First-principles data

formula; symmetry; method; remark; electron band mass [m₀]
monoclinic Sm3SbO3; C2/m; r2SCAN+rVV10; -; 1.85
rhombohedral SrUO4; R-3m; HSE06 with spin-orbit coupling where it matters, over all directions; -; 6.97
trigonal Ti2SnO6; P-31m; HSE06 with spin-orbit coupling where it matters, over all directions; -; 0.83
In2TeS4; I4/m; r2SCAN+rVV10, without spin-orbit coupling, over all directions; -; 0.33
Ruddlesden–Popper Sr3Ti2O7; I4/mmm; HSE06 with spin-orbit coupling where it matters, over all directions; -; 0.63
monoclinic Zr4Sb2O11; C2/c; HSE06 with spin-orbit coupling where it matters, over all directions; -; 1.03
tetragonal Mg2GaPN4; I-4; HSE06 with spin-orbit coupling where it matters, over all directions; -; 0.51
hexagonal NaNd3GeS7; P63; r²SCAN; -; 0.95
Cu2CdSiSe2S2; C2; r2SCAN, without spin-orbit coupling, over all directions; -; 0.18
monoclinic K2Ga4O7; P21/c; r2SCAN+rVV10; -; 0.36
monoclinic Sr3Nd4O9; Cc; HSE06 with spin-orbit coupling where it matters, over all directions; without spin-orbit coupling; 1.71
rhombohedral CdGa4Sb4Se; R3m; r2SCAN+rVV10; -; 0.05
trigonal ordered Mg0.125Zn0.875O; P3m1; r2SCAN, without spin-orbit coupling, over all directions; -; 0.24
rhombohedral TlBiO3; R3c; HSE06 with spin-orbit coupling where it matters, over all directions; -; 1.66
orthorhombic ordered ZnTe0.75S0.25; Pmm2; r2SCAN+rVV10, without spin-orbit coupling, over all directions; -; 0.16
monoclinic NaInW2O8; P2/c; r2SCAN+rVV10, without spin-orbit coupling, over all directions; -; 6.01
CaFe2O4-type BaHo2O4; -; HSE06 with spin-orbit coupling where it matters, over all directions; without spin-orbit coupling; 0.61
Cd2ZnSe3; Cc; r2SCAN+rVV10, without spin-orbit coupling, over all directions; -; 0.11
CaGaO2Cl; C2/m; r2SCAN+rVV10; -; 0.42
orthorhombic perovskite LaInO3; -; HSE06 with spin-orbit coupling where it matters, over all directions; -; 0.44
zinc-blende BeSe; -; r2SCAN+rVV10; -; 0.35
wolframite InNbO4; -; r2SCAN+rVV10; -; 1.69
BaTe2O6; Cmcm; HSE06 with spin-orbit coupling where it matters, over all directions; -; 1.06
cubic BeTe; F-43m; r2SCAN+rVV10; -; 0.37